Computed values

At the MACE-MPA-0 (machine-learned potential) level, Hf2Co6B (space group Fm-3m) (-1.5% biaxial strain in the (001) plane) shows a volume of 11.8 Å^3/atom.